Relaxed structures from a DFT study of Te on Si's site at the perfect 60° dislocation in Si (Fd-3m)

They can include metastable forms and reference structures, such as a clean host or a free molecule. Learned potentials proposed many of the starting structures, and made any amorphous part.

The defect in the dipole's cell (Si575Te), relaxed in r2SCAN:
576
Lattice="18.2425 -18.9558 -1.0481 21.6862 18.9558 0.6063 0 0 15.3992" pbc="T T T"
Si 23.822 -0.404 -0.187
Si 25.963 0.444 -0.194
Si 17.618 -2.762 -0.064
Si 19.834 -16.2 0.01
Si 22.111 -15.407 0.022
Si 20.044 -6.717 0.048
Si 22.253 -5.925 0.044
Si 15.47 -3.597 0.005
Si 22.088 -3.56 -0.04
Si 24.292 -2.744 -0.026
Si 15.553 -15.376 0.069
Si 15.669 -13.04 0.137
Si 22.267 -13.045 0.071
Si 24.534 -12.294 0.11
Si 17.868 -12.225 0.088
Si 17.898 -9.873 0.106
Si 24.562 -9.912 0.106
Si 20.105 -9.077 0.08
Si 13.495 -6.832 0.145
Si 26.771 -6.729 0.115
Si 15.636 -5.949 0.085
Si 28.687 -3.532 0.06
Si 11.294 -3.18 0.142
Si 13.54 -9.149 0.175
Si 26.807 -9.134 0.165
Si 28.998 -5.881 0.17
Si 11.34 -9.88 0.343
Si 10.89 -0.932 0.33
Te 31.491 -2.538 0.406
Si 9.123 -6.142 0.482
Si 38.812 -0.421 0.514
Si 32.441 -0.032 0.47
Si 34.683 0.516 0.521
Si 6.908 -6.783 0.604
Si 9.139 -3.856 0.587
Si 35.035 2.825 0.738
Si 4.985 -2.744 0.755
Si 30.802 3.845 0.9
Si 33.031 6.77 0.881
Si 5.434 -0.41 0.968
Si 7.708 0.31 1.037
Si 1.153 0.418 0.974
Si 30.814 6.131 1.004
Si 8.402 2.617 1.132
Si 28.595 9.867 1.141
Si 29.075 0.89 1.152
Si 28.654 3.142 1.339
Si 10.841 3.285 1.34
Si 10.839 5.736 1.294
Si 26.442 6.812 1.336
Si 13.079 9.052 1.311
Si 26.397 9.132 1.308
Si 24.296 13.069 1.349
Si 17.676 5.91 1.433
Si 24.298 5.934 1.396
Si 13.09 6.627 1.358
Si 19.888 6.708 1.432
Si 19.833 9.071 1.402
Si 15.334 9.852 1.374
Si 22.045 9.877 1.377
Si 15.392 12.245 1.373
Si 22.09 12.238 1.396
Si 17.663 13.015 1.415
Si 24.452 15.422 1.419
Si 15.622 2.723 1.494
Si 22.312 2.746 1.541
Si 17.83 3.545 1.514
Si 24.463 3.58 1.476
Si 17.851 15.378 1.468
Si 20.123 16.193 1.477
Si 13.973 -0.458 1.673
Si 20.536 -0.413 1.724
Si 27.192 -0.304 1.743
Si 16.112 0.387 1.661
Si 22.714 0.403 1.731
Si 18.782 -15.387 1.949
Si 18.745 -3.568 1.877
Si 25.488 -3.515 1.95
Si 14.37 -2.808 1.925
Si 20.927 -2.761 1.865
Si 16.556 -16.222 1.974
Si 18.941 -13.03 2.004
Si 21.174 -12.235 1.998
Si 21.215 -9.869 2.007
Si 16.797 -9.092 2.037
Si 23.449 -9.087 2.022
Si 16.733 -6.741 2.012
Si 23.403 -6.708 1.985
Si 18.916 -5.927 1.966
Si 25.633 -5.899 2.02
Si 12.359 -3.908 2.046
Si 27.709 -2.639 1.997
Si 14.588 -12.252 2.071
Si 14.613 -9.917 2.097
Si 27.961 -9.938 2.109
Si 30.2 -6.636 2.126
Si 12.431 -6.189 2.122
Si 32.504 -5.908 2.239
Si 10.235 -9.163 2.306
Si 31.202 0.747 2.289
Si 10.225 -6.862 2.366
Si 35.058 -2.74 2.363
Si 32.793 -3.553 2.462
Si 8.119 -2.951 2.547
Si 35.561 -0.406 2.451
Si 37.812 0.399 2.464
Si 5.859 -5.962 2.552
Si 5.932 -3.635 2.647
Si 33.981 3.629 2.68
Si 10.843 -0.899 2.774
Si 31.768 2.969 2.777
Si 34.067 5.957 2.78
Si 2.195 -0.394 2.899
Si 4.48 0.407 2.938
Si 8.565 -0.669 2.957
Si 4.959 2.742 2.995
Si 29.718 6.829 2.979
Si 29.696 9.132 3.038
Si 7.302 3.461 3.06
Si 7.418 5.85 3.092
Si 27.555 6.041 3.242
Si 9.706 6.588 3.197
Si 11.95 9.888 3.216
Si 25.307 9.933 3.226
Si 12.149 2.622 3.321
Si 14.284 5.873 3.304
Si 16.518 6.688 3.345
Si 23.192 6.726 3.319
Si 16.478 9.068 3.31
Si 23.135 9.081 3.295
Si 18.716 9.857 3.327
Si 18.769 12.225 3.339
Si 25.339 12.261 3.259
Si 21.008 13.031 3.333
Si 25.565 2.788 3.415
Si 14.395 3.491 3.383
Si 21.177 3.557 3.446
Si 27.655 3.713 3.368
Si 21.008 5.915 3.363
Si 21.189 15.392 3.394
Si 23.431 16.225 3.373
Si 12.687 0.304 3.501
Si 18.994 2.747 3.461
Si 17.22 -0.423 3.628
Si 19.383 0.4 3.621
Si 23.924 -0.395 3.678
Si 26.097 0.476 3.676
Si 22.08 -3.559 3.817
Si 17.627 -2.766 3.793
Si 24.287 -2.746 3.842
Si 19.841 -16.189 3.863
Si 15.488 -15.424 3.903
Si 22.117 -15.39 3.873
Si 22.278 -13.026 3.921
Si 17.848 -12.247 3.937
Si 20.097 -9.085 3.93
Si 20.04 -6.721 3.896
Si 15.636 -5.954 3.941
Si 22.25 -5.925 3.896
Si 15.481 -3.6 3.85
Si 11.214 -2.999 3.855
Si 15.64 -13.071 3.975
Si 24.548 -12.267 3.958
Si 17.887 -9.888 3.956
Si 24.589 -9.876 3.955
Si 26.843 -9.082 4.013
Si 13.508 -6.869 4.05
Si 26.827 -6.659 3.965
Si 29.078 -5.773 4.026
Si 29.073 -3.327 3.956
Si 13.543 -9.178 4.056
Si 11.337 -9.899 4.2
Si 31.502 -2.63 4.218
Si 32.097 -0.298 4.211
Si 9.131 -6.097 4.319
Si 34.435 0.42 4.328
Si 6.917 -6.756 4.446
Si 9.13 -3.798 4.411
Si 38.833 -0.42 4.375
Si 5.011 -2.747 4.622
Si 34.947 2.743 4.568
Si 33.021 6.75 4.742
Si 1.151 0.429 4.822
Si 30.81 3.798 4.785
Si 5.535 -0.423 4.859
Si 30.805 6.095 4.87
Si 7.879 0.287 4.975
Si 8.435 2.622 4.993
Si 28.597 9.891 4.986
Si 10.845 5.741 5.149
Si 26.428 6.852 5.131
Si 26.393 9.164 5.128
Si 10.857 3.292 5.2
Si 24.299 5.939 5.239
Si 13.095 6.63 5.209
Si 13.08 9.054 5.163
Si 15.336 9.852 5.226
Si 22.046 9.877 5.228
Si 15.387 12.246 5.23
Si 22.092 12.238 5.249
Si 24.303 13.064 5.211
Si 15.611 2.724 5.341
Si 28.727 2.982 5.325
Si 24.453 3.583 5.328
Si 17.673 5.907 5.284
Si 19.886 6.705 5.285
Si 19.834 9.071 5.254
Si 17.659 13.018 5.263
Si 17.861 15.383 5.335
Si 24.469 15.419 5.283
Si 20.135 16.198 5.334
Si 22.304 2.752 5.384
Si 17.827 3.54 5.364
Si 13.84 -0.503 5.495
Si 16.007 0.376 5.495
Si 22.714 0.409 5.546
Si 20.549 -0.414 5.555
Si 18.745 -3.572 5.734
Si 20.924 -2.762 5.719
Si 27.252 -0.321 5.674
Si 16.524 -16.226 5.814
Si 18.764 -15.396 5.796
Si 21.17 -12.238 5.848
Si 23.409 -6.706 5.832
Si 18.921 -5.93 5.817
Si 12.284 -3.738 5.808
Si 25.532 -3.511 5.783
Si 14.37 -2.811 5.761
Si 27.784 -2.642 5.84
Si 18.932 -13.037 5.853
Si 14.599 -12.274 5.925
Si 21.215 -9.871 5.856
Si 16.798 -9.094 5.888
Si 23.453 -9.086 5.871
Si 16.739 -6.741 5.862
Si 12.381 -6.062 5.938
Si 25.643 -5.894 5.87
Si 14.628 -9.948 5.957
Si 27.97 -9.922 5.958
Si 30.221 -6.619 5.98
Si 10.237 -9.142 6.148
Si 32.507 -5.873 6.092
Si 32.647 -3.483 6.139
Si 10.216 -6.84 6.206
Si 34.992 -2.747 6.196
Si 31.384 0.653 6.226
Si 35.482 -0.414 6.252
Si 37.766 0.394 6.288
Si 5.876 -5.958 6.409
Si 8.182 -2.951 6.42
Si 29.103 0.877 6.401
Si 5.978 -3.627 6.513
Si 34.014 3.624 6.539
Si 31.827 2.937 6.639
Si 34.079 5.951 6.633
Si 2.179 -0.391 6.731
Si 4.444 0.42 6.749
Si 4.961 2.749 6.837
Si 29.709 6.853 6.821
Si 8.769 -0.727 6.915
Si 7.304 3.479 6.901
Si 7.421 5.865 6.938
Si 29.698 9.153 6.88
Si 9.708 6.601 7.045
Si 27.58 3.888 7.135
Si 27.505 6.171 7.06
Si 23.14 9.082 7.147
Si 11.957 9.902 7.068
Si 25.325 9.908 7.087
Si 25.357 12.246 7.116
Si 12.152 2.591 7.18
Si 14.393 3.481 7.236
Si 14.282 5.867 7.157
Si 21.015 5.915 7.214
Si 16.515 6.685 7.196
Si 23.201 6.728 7.17
Si 16.476 9.065 7.16
Si 18.714 9.857 7.177
Si 18.763 12.225 7.188
Si 21.004 13.028 7.182
Si 21.188 15.387 7.246
Si 23.421 16.227 7.218
Si 18.996 2.748 7.31
Si 25.566 2.792 7.255
Si 21.182 3.555 7.3
Si 17.217 -0.418 7.442
Si 12.751 0.277 7.425
Si 19.393 0.401 7.45
Si 23.823 -0.403 7.513
Si 25.964 0.441 7.503
Si 17.608 -2.762 7.634
Si 19.832 -16.198 7.71
Si 22.116 -15.401 7.722
Si 20.042 -6.722 7.747
Si 22.252 -5.926 7.743
Si 15.463 -3.598 7.704
Si 22.096 -3.561 7.658
Si 24.307 -2.741 7.673
Si 15.497 -15.428 7.767
Si 15.643 -13.078 7.836
Si 22.277 -13.033 7.77
Si 24.549 -12.272 7.81
Si 17.848 -12.247 7.788
Si 17.888 -9.889 7.805
Si 24.591 -9.878 7.805
Si 20.099 -9.085 7.78
Si 13.493 -6.832 7.844
Si 26.835 -6.653 7.816
Si 15.633 -5.95 7.784
Si 29.088 -3.31 7.827
Si 11.293 -3.179 7.842
Si 13.537 -9.15 7.874
Si 26.846 -9.079 7.864
Si 29.086 -5.763 7.879
Si 11.338 -9.88 8.043
Si 10.891 -0.931 8.03
Si 31.532 -2.629 8.056
Si 32.244 -0.325 8.148
Si 9.122 -6.141 8.182
Si 38.805 -0.422 8.213
Si 34.518 0.402 8.217
Si 6.907 -6.781 8.305
Si 9.138 -3.855 8.287
Si 34.965 2.736 8.43
Si 4.989 -2.745 8.456
Si 30.803 3.84 8.598
Si 33.028 6.77 8.58
Si 5.439 -0.41 8.668
Si 7.712 0.31 8.736
Si 1.153 0.416 8.674
Si 30.814 6.126 8.702
Si 29.053 0.908 8.85
Si 8.405 2.619 8.832
Si 28.593 9.869 8.843
Si 28.648 3.157 9.039
Si 10.844 3.288 9.04
Si 10.842 5.74 8.994
Si 26.441 6.813 9.039
Si 13.084 9.057 9.011
Si 26.396 9.133 9.009
Si 24.296 13.068 9.05
Si 17.676 5.912 9.133
Si 24.298 5.933 9.096
Si 13.094 6.631 9.058
Si 19.888 6.709 9.132
Si 19.833 9.073 9.102
Si 15.338 9.86 9.075
Si 22.045 9.877 9.077
Si 22.089 12.238 9.097
Si 15.384 12.255 9.074
Si 17.658 13.022 9.114
Si 24.457 15.42 9.121
Si 15.623 2.724 9.193
Si 22.312 2.748 9.24
Si 17.831 3.546 9.214
Si 24.464 3.58 9.176
Si 17.832 15.391 9.169
Si 20.117 16.192 9.179
Si 13.973 -0.458 9.372
Si 20.535 -0.413 9.421
Si 16.112 0.387 9.36
Si 22.713 0.405 9.429
Si 27.186 -0.295 9.452
Si 18.77 -15.394 9.646
Si 18.736 -3.57 9.569
Si 25.527 -3.503 9.631
Si 14.368 -2.808 9.625
Si 20.915 -2.763 9.551
Si 16.536 -16.232 9.671
Si 18.935 -13.035 9.702
Si 21.172 -12.236 9.695
Si 21.217 -9.869 9.704
Si 16.792 -9.097 9.735
Si 23.453 -9.082 9.719
Si 16.729 -6.744 9.709
Si 23.41 -6.703 9.68
Si 18.912 -5.929 9.662
Si 25.644 -5.887 9.715
Si 12.357 -3.907 9.746
Si 27.771 -2.613 9.684
Si 14.581 -12.26 9.768
Si 14.609 -9.924 9.795
Si 27.969 -9.927 9.807
Si 30.219 -6.627 9.829
Si 12.43 -6.189 9.822
Si 32.506 -5.882 9.946
Si 10.234 -9.162 10.005
Si 32.639 -3.496 9.986
Si 31.18 0.712 9.968
Si 10.224 -6.862 10.066
Si 34.986 -2.755 10.054
Si 35.519 -0.428 10.136
Si 8.121 -2.951 10.248
Si 37.784 0.388 10.156
Si 5.859 -5.962 10.253
Si 5.934 -3.635 10.349
Si 33.97 3.615 10.371
Si 10.845 -0.899 10.475
Si 31.765 2.936 10.463
Si 34.062 5.945 10.475
Si 2.197 -0.395 10.598
Si 4.483 0.407 10.636
Si 8.567 -0.669 10.658
Si 4.961 2.743 10.693
Si 29.718 6.827 10.677
Si 29.695 9.131 10.737
Si 7.304 3.463 10.758
Si 7.421 5.854 10.791
Si 27.555 6.04 10.945
Si 9.708 6.594 10.895
Si 11.956 9.895 10.917
Si 25.307 9.933 10.928
Si 12.15 2.622 11.02
Si 14.285 5.873 11.004
Si 16.519 6.69 11.045
Si 23.192 6.726 11.019
Si 16.477 9.071 11.01
Si 23.134 9.081 10.995
Si 18.716 9.86 11.028
Si 18.764 12.23 11.039
Si 25.339 12.26 10.961
Si 21.006 13.031 11.034
Si 25.565 2.791 11.119
Si 14.397 3.491 11.082
Si 21.177 3.557 11.146
Si 27.657 3.712 11.075
Si 21.007 5.916 11.063
Si 21.188 15.392 11.092
Si 23.432 16.223 11.073
Si 12.689 0.304 11.201
Si 18.994 2.748 11.16
Si 17.22 -0.424 11.327
Si 19.383 0.4 11.319
Si 23.918 -0.392 11.376
Si 26.092 0.48 11.383
Si 15.481 -3.601 11.549
Si 22.067 -3.561 11.492
Si 17.627 -2.767 11.49
Si 24.268 -2.746 11.502
Si 19.839 -16.19 11.558
Si 15.485 -15.426 11.604
Si 22.115 -15.391 11.569
Si 22.277 -13.027 11.618
Si 17.846 -12.249 11.635
Si 20.095 -9.086 11.626
Si 20.037 -6.723 11.591
Si 15.635 -5.955 11.639
Si 22.247 -5.927 11.587
Si 11.216 -2.999 11.556
Si 15.638 -13.073 11.673
Si 24.547 -12.269 11.656
Si 17.885 -9.89 11.652
Si 24.587 -9.878 11.652
Si 26.841 -9.085 11.711
Si 13.507 -6.871 11.748
Si 26.823 -6.661 11.662
Si 29.073 -5.775 11.722
Si 29.05 -3.327 11.671
Si 13.542 -9.181 11.753
Si 11.336 -9.903 11.897
Si 31.478 -2.627 11.878
Si 32.087 -0.299 11.907
Si 9.132 -6.096 12.019
Si 34.431 0.416 12.026
Si 6.918 -6.756 12.146
Si 9.131 -3.798 12.112
Si 38.828 -0.423 12.063
Si 5.011 -2.747 12.321
Si 34.943 2.741 12.263
Si 33.019 6.745 12.437
Si 1.148 0.427 12.515
Si 30.812 3.785 12.47
Si 5.536 -0.423 12.559
Si 30.804 6.084 12.564
Si 7.879 0.288 12.674
Si 8.435 2.622 12.692
Si 28.598 9.891 12.685
Si 10.845 5.74 12.848
Si 26.429 6.851 12.834
Si 26.394 9.164 12.83
Si 10.857 3.292 12.898
Si 24.299 5.941 12.94
Si 13.095 6.628 12.908
Si 13.08 9.05 12.861
Si 15.334 9.853 12.927
Si 22.046 9.877 12.928
Si 15.381 12.248 12.924
Si 22.092 12.238 12.948
Si 24.302 13.064 12.911
Si 15.612 2.723 13.041
Si 28.734 2.962 13.029
Si 24.452 3.586 13.029
Si 17.673 5.907 12.984
Si 19.886 6.705 12.985
Si 19.833 9.07 12.953
Si 17.653 13.018 12.969
Si 17.839 15.385 13.014
Si 24.468 15.419 12.983
Si 20.121 16.196 13.026
Si 22.304 2.753 13.084
Si 17.827 3.539 13.064
Si 13.842 -0.504 13.195
Si 16.008 0.375 13.195
Si 22.712 0.409 13.246
Si 20.548 -0.414 13.254
Si 18.75 -3.571 13.429
Si 25.448 -3.533 13.448
Si 20.93 -2.762 13.41
Si 27.246 -0.33 13.381
Si 16.538 -16.218 13.512
Si 18.772 -15.392 13.493
Si 21.17 -12.24 13.546
Si 23.393 -6.718 13.527
Si 18.924 -5.928 13.515
Si 12.287 -3.739 13.509
Si 14.373 -2.812 13.462
Si 27.661 -2.679 13.489
Si 18.935 -13.034 13.551
Si 14.605 -12.268 13.623
Si 21.21 -9.874 13.553
Si 16.801 -9.091 13.586
Si 23.445 -9.096 13.568
Si 16.741 -6.738 13.56
Si 12.383 -6.063 13.638
Si 25.622 -5.912 13.563
Si 14.63 -9.944 13.654
Si 27.96 -9.935 13.657
Si 30.197 -6.64 13.676
Si 32.726 -3.529 13.699
Si 10.239 -9.145 13.846
Si 32.49 -5.902 13.802
Si 10.217 -6.842 13.906
Si 35.024 -2.73 13.904
Si 35.517 -0.398 13.941
Si 31.403 0.674 13.917
Si 37.789 0.401 13.983
Si 5.877 -5.957 14.108
Si 8.181 -2.95 14.121
Si 29.115 0.851 14.113
Si 5.977 -3.627 14.212
Si 34.027 3.633 14.237
Si 31.835 2.957 14.34
Si 34.083 5.959 14.33
Si 2.174 -0.39 14.428
Si 4.44 0.419 14.446
Si 4.957 2.748 14.535
Si 29.711 6.849 14.517
Si 8.768 -0.727 14.615
Si 7.301 3.476 14.598
Si 7.416 5.859 14.636
Si 29.7 9.149 14.577
Si 9.704 6.594 14.743
Si 27.586 3.877 14.835
Si 27.509 6.162 14.759
Si 23.14 9.083 14.846
Si 11.949 9.886 14.764
Si 25.325 9.909 14.787
Si 25.357 12.247 14.816
Si 12.151 2.59 14.879
Si 14.392 3.48 14.936
Si 14.28 5.865 14.856
Si 21.016 5.914 14.914
Si 16.514 6.683 14.895
Si 23.2 6.729 14.87
Si 16.475 9.063 14.859
Si 18.713 9.854 14.876
Si 18.765 12.222 14.886
Si 21.003 13.028 14.882
Si 21.18 15.388 14.938
Si 23.415 16.229 14.914
Si 18.997 2.747 15.01
Si 25.565 2.794 14.954
Si 21.182 3.554 15
Si 17.218 -0.419 15.143
Si 12.751 0.276 15.124
Si 19.395 0.399 15.151
